Computed values

crystal & space group & case & functional & remark & result \\
\hline
La2Rh4NiAs3 & #115 & - & MACE-MPA-0 (machine-learned potential) & - & mean atomic volume 18 A^3/atom \\
In2BAl5N8 & #8 & - & r²SCAN+D3(BJ)-ATM & doubtful: it includes the strain energy of another functional's geometry & formation energy per atom -1.0 eV atom⁻¹ \\
CrMo3 & #225 & at 5 GPa & WC & - & mean density of states in a window of roughly ±0.2 eV centred on EF 0.607 states/eV per atom \\
Cr6InSi & #200 & - & DFT (r2SCAN) & - & cell length a 4.639 Å; density 7.566 g/cc; average distance from each atom to its closest neighbor 2.141 Å; minimum distance from Si to its nearest neighbors 2.524 Å; d_max from Si to its first coordination shell 2.524 Å \\
YCuCoP2 & #119 & - & DFT (LDA) & - & mean density of states in a window of roughly ±0.2 eV centred on EF 0.311 states/eV per atom \\
Hf2Ti4NiSb & #6 & ε_biax = +1.6% in the (100) plane, all other strains zero & HSE12s & - & mean density of states in a window of roughly ±0.2 eV centred on EF 0.758 states/eV per atom; energy relative to the unstrained structure 8.151 meV per atom; mean in-plane stress (negative in compression) 4.368 GPa \\
Ta3Ru & Pm-3n & - & PET-OMat-S (machine-learned potential) & - & mean atomic volume 17 A^3/atom \\
HfZrTaTe6 & #146 & - & r²SCAN+D3(BJ) & - & density 7.680 g/cc; average distance from each atom to its closest neighbor 2.830 Å; cell length a 6.698 Å; c lattice constant 20.30 Å; average distance from the Te site to its 3 nearest neighbors 2.855 Å \\
tetragonal barium peroxide & #139 & - & DFT (r2SCAN) & - & shear modulus (VRH average) 40.20 GPa; E_VRH 102.8 GPa; C11 138.1 GPa; C12 69.95 GPa; C13 35.49 GPa \\
BaAu3Cu2 & #191 & constrained to the BaPt3Cu2 lattice & DFT (r2SCAN) & - & mean density of states in a window of roughly ±0.2 eV centred on EF 0.403 states/eV per atom; shear modulus (VRH average) 42.10 GPa; E_VRH 115.5 GPa; C11 196.7 GPa; C12 121.5 GPa; C13 122.2 GPa \\
YMnRh2 & #47 & - & DFT (PBEsol) & - & formation energy per atom -0.4 eV atom⁻¹ \\
TiTaNiGa5 & #123 & constrained to the TiTaNiAl5 lattice & PBEsol+DMFT & - & calculated band gap 0.0 eV \\
Ca4Ag3Ge & #166 & at 1.5 GPa & DFT (r2SCAN) & - & mean atomic volume 24 A^3/atom \\
Ta2NbMo6 & C2/m & - & DFT (r2SCAN) & - & average distance from the Nb site to its 8 nearest neighbors 2.784 Å \\
AgAuGa2Te8 & #2 & - & DFT (LDA) & - & calculated band gap 0.0 eV \\
LuNb2Al4 & #139 & - & hybrid DFT (HSE06) & without LO-TO splitting & ω_max(Γ) 400 cm-1 \\